Simulation summary

| crystal | space group | case | theory | remark | result |
|---|---|---|---|---|---|
| pre-reactive complex for Al(CH3)3 + cyclo-(OSiH2OSiH2) → Al(OSiH2OSiH2CH3)(CH3)2 (gas phase) | - | singlet; second reactant: a molecular model of a siloxane ring of two Si; surface modeled: silica | ωB97X-D3(BJ) | - | distance between the Al and C atoms whose bond is broken in the reaction 1.99 angstrom; aluminum-carbon bond order from Mayer analysis for the bond that the reaction breaks 0.97; distance between the Si and O atoms whose bond is broken in the reaction 1.71 angstrom; silicon-oxygen bond order from Mayer analysis for the bond that the reaction breaks 0.89; d(Al–O) for the bond formed by the reaction 1.97 angstrom; Al–O Mayer BO (bond made in the reaction) 0.41 |
| gaseous BiOCl | - | name: chlorooxobismuth | binary-encounter-Bethe (BEB) theory on Hartree-Fock orbitals with an ωB97M-V threshold | not checked against measurements | maximum total electron-impact ionization cross section 8.91 Å²; energy of the electron-impact ionisation cross-section maximum 70 eV |
| Ir(111)-(2×2)-O (θ = 1/4, fcc sites) | - | C atom (in C2H5O; bonded to 2 H, O and C) of reacted Si(OEt)4 (split into C6H15O3Si (on Ir and O) and C2H5O (on Ir)), surface coverage 0.98 nm⁻² | r2SCAN on r2SCAN+rVV10 geometries | other products may be lower | initial-state Bader charge of C (no core hole) 0.54 e; net Bader charge of the core-ionized carbon atom, core-hole charge included -0.53 e; screening electrons gained by the adsorbate with the core hole (Bader count, which overstates charge transfer) 0.52 |
| SiICH2CHCH2 adsorbed on Co/Si-terminated CoSi(100) | - | - | RPBE//rev-vdW-DF2 | the same calculation in rev-vdW-DF2 missed its lab check | formation energy (gas-phase reference states: CH4, SiH4, HI, H2) 1.44 eV |
| gas-phase dissociation GeEtCl2 → GeEtCl + Cl | - | - | r2SCAN-D4//ωB97X-D3(BJ) | not checked against measurements | bond strength (BDE, 0 K) 2.91 eV |
| reaction Ta(N(CH3)2)5(g) + 4 SiH3Cl(g) → TaSi2(s) + 2 SiH2Cl2(g) + 5 CH3NCH2(g) + 13/2 H2(g) | - | - | optB88-vdW//rev-vdW-DF2 | this method missed its lab check, putting depositions too far uphill | electronic reaction energy ΔEr 5.68 eV; Gibbs free energy of reaction at 200 °C and 1 bar partial pressure of each gas -0.92 eV; Gibbs free energy of reaction at 300 °C and 1 bar partial pressure of each gas -2.09 eV; Gibbs free energy of reaction at 400 °C and 1 bar partial pressure of each gas -3.26 eV |
| La2O3 | P-3m1 | A-type structure, in shear on (10-11) along [-12-10], other stresses relaxed | r²SCAN | the indices depend on the axes' setting, which may be turned 180° about c from the usual one | stored elastic energy under 21% shear deformation 46.4 meV per atom; stored elastic energy under 24.5% shear deformation 62.1 meV per atom; stored elastic energy under 28% shear deformation 78.9 meV per atom; stored elastic energy under 31.5% shear deformation 96.3 meV per atom; stored elastic energy under 35% shear deformation 113.9 meV per atom |
| Re at the Mo Σ3 (112) symmetric tilt GB with [1-10] tilt axis (bcc) | - | substituted for Mo where the boundary is most open, one solute atom per 0.73 nm² of grain boundary | r²SCAN | this method missed its lab check | energy change on moving the solute from a substitutional site in bulk Mo to the segregation site -0.14 eV |
| low-density a-InGaZnO4 model with ρ = 5.53 g·cm⁻³ | - | O atom (bonded to 1 In, 1 Ga and 1 Zn; 2.76 Å from the defect) at an O vacancy holding one H (charge -1; as H on metal; the missing O was bonded to 3 In and 1 Ga; nearest metals Ga at 1.9 Å, In at 2.6 Å, In at 2.7 Å, In at 3.1 Å and Ga at 3.2 Å) | LAK on r2SCAN geometries | such values missed their lab check; a learned potential made the glass; metals trap two of the electrons, and in HSE06 such forms are almost never as stable as charge +1; includes a lasting rearrangement of the glass | ¹⁷O QCC (C_Q) 4.06 MHz |
| stack of MoSe2, MoSe2 and WSe2 (bottom to top) in AbA BaB CbC stacking | - | anion positions in capital letters, lowest plane first, strained to remove the lattice mismatch | r2SCAN+rVV10 | not checked against measurements | interlayer spacing between layers 1 and 2 from the bottom (nearest atomic planes) 3.250 angstrom; interlayer spacing between layers 2 and 3 from the bottom (nearest atomic planes) 3.260 angstrom |
| amorphous In-Ga-Zn oxide (In:Ga:Zn = 5:1:3) | - | In atom (bonded to 6 O; 3.73 Å from the defect) at an O vacancy holding one H (charge +1; as H on metal; the missing O was bonded to 2 In, 1 Ga and 1 Zn; nearest metals In at 2.0 Å, In at 2.2 Å, Zn at 2.5 Å, Ga at 2.8 Å and Zn at 3.6 Å) | LAK on r2SCAN geometries | such values missed their lab check, which had only other elements; a learned potential made the glass; the structure isn't a minimum in HSE06 | indium-115 quadrupolar coupling C_Q 183 MHz |
| surface dissociation step H2(ad) → 2 H(ad) on rhodium(111) with a pre-existing chlorine coverage of 7.0 atoms per nm² | - | in-plane cell area 1.01 nm² | rev-vdW-DF2 | not checked against measurements | ΔrE for separately adsorbed species -0.46 eV |
| octafluorocyclobutane adsorbed on β-Si3N4(0001) with 6.0 NH2 and 6.0 NH per nm² | - | coverage 0.67 × 10¹⁴ cm⁻², molecular state | RPBE-D3//r2SCAN+rVV10 | not checked against measurements | Ead (negative values indicate attraction to the surface) -0.12 eV |
| GeSi3 | P-4m2 | Na on the Ge site (NaGe), chemically ordered alloy | r2SCAN with HSE06 band edges | such peaks were too low in GaN; this method missed its lab check on levels | Eem (radiative e⁻ capture, initial charge +1) 0.51 eV |
| HfZrO4 | Pc | diffusion of interstitial Co, an ordered alloy, path: the lowest for long-range travel along one line, charge +3 | r²SCAN | a change of spin could lower the barrier; not checked against measurements | migration barrier 3.15 eV |
| Pt | Fm-3m | isolated 0.9 nm thick (111) slab, 4 ML thick | r2SCAN on rescaled PBEsol geometries | this method missed its lab check on elements' work functions | Φ 5.76 eV |
| amorphous SiO2 with 4.1 OH per nm² | - | reaction O-H* + O-SiMe2(NMe2)* → (O)2SiMe2* + HNMe2 (later ligand exchange; following O-H* + SiMe2(NMe2)2 → O-SiMe2(NMe2)* + HNMe2; the grafted Si is bonded to one O of the surface), 1.45 nm² cell | rev-vdW-DF2//r2SCAN+rVV10 | not checked against measurements; one patch of a glass that a learned potential made | reaction energy to the separated products 0.26 eV; ΔE_rxn (adsorbed products, before desorption) -0.07 eV; energy required to desorb the gaseous product 0.33 eV |
| α-AlF3(01-12) with one added AlF3 unit | - | reaction Al* + 3 F* + 3 Ga(NMe2)3(g) → Al(NMe2)3(g) + 3 GaF(NMe2)2(g) at the added Al atom (originally bonded to 5 F), 1.92 nm² cell | rev-vdW-DF2//r2SCAN+rVV10 | r2SCAN+rVV10 missed its lab check on which materials etch | ΔE_rxn per atom removed (overall reaction) 3.80 eV |
| C on Se's site in free-standing monolayer SnSe (puckered) | - | - | dielectric-dependent range-separated hybrid r2SCAN | one charge is never the lowest in HSE06 (negative U); such values missed their lab check | (0/-) charge transition level above the VBM 1.08 eV; (0/-) charge transition level below the CBM 1.11 eV; (0/-1) charge transition level relative to the vacuum level -4.00 eV |
| S substituting Si at the Σ3 (111)[1-10] symmetric tilt GB in Fm3̄m fluorite NiSi2 | - | A = 0.88 nm² per solute | RPBE | not checked against measurements | segregation energy at the most stable site, relative to a substitutional site in bulk NiSi2 (negative = favorable segregation) -1.42 eV |
| Si4O5N2 in the amorphous state | - | reaction Si-O + NH3 → Si-NH2 + H-O of one molecule with one Si-O bond, minimum encountered when sampling such bonds | PBE0-D3(BJ) on r2SCAN+rVV10 geometries | the same calculation in r2SCAN+rVV10 missed its lab check on reaction energies; a learned potential made the glass | product-state energy with the free molecule plus empty glass as the zero of energy (negative = more stable) -0.76 eV |
| amorphous Al2O3 surface bearing 7.2 OH groups per nm² | - | reaction [C2H3O2]* + Mo(MeCp)(CO)2(NO) → [C2H3O2]Mo(MeCp)(CO)(NO)* + CO (Mo(MeCp)(CO)2(NO) = dicarbonyl(methylcyclopentadienyl)(nitrosyl)molybdenum) at a full inhibitor layer of acetic acid (bound by AcOH + OH* → C2H3O2* + H2O; 5.4 per nm²), less one molecule per cell,, 1.11 nm² supercell, gas pressure 10 Pa | transition-state theory on ωB97M-V//r2SCAN+rVV10 | not checked against measurements; an unconfirmed saddle; one patch of a glass that a learned potential made; the reference layer relaxed to a lower form; the slab has a lower form; with estimated vibrations | log10 of the net turnover frequency in s⁻¹ at 150 °C, neglecting competing reactions -12.4; log10 of the net turnover frequency in s⁻¹ at 250 °C, neglecting competing reactions -10.2; log10 of the net turnover frequency in s⁻¹ at 350 °C, neglecting competing reactions -8.7 |
| adsorbate-free Cu (111) facet | - | reacted XeF2 (split into Xe (with no bond to the surface) and 2 × F (on Cu)), surface coverage 1.14 nm⁻² | r2SCAN on r2SCAN+rVV10 geometries | other products may be lower | work function Φ of the adsorbate/substrate system 4.85 eV |
| amorphous MoO3 with an OH density of 4.1 nm⁻², as a model of native Mo oxide | - | reaction Ru(tmm)(CO)3 → Ru(tmm)(CO)2* + CO (Ru(tmm)(CO)3 = tricarbonyl(trimethylenemethane)ruthenium) at a full inhibitor layer of (dimethylamino)trimethylsilane (bound by SiMe3(NMe2) + H* → SiC3H9* + C2H7N; 2.7 per nm²), less one molecule per cell,, A = 1.46 nm² per cell | HSE06-D3(BJ)//r2SCAN+rVV10 | not checked against measurements; a structure isn't fully relaxed; from a constrained structure, not a true saddle; one patch of a glass that a learned potential made | ETS − EIS, with the adsorbed state as initial state (IS) 2.10 eV |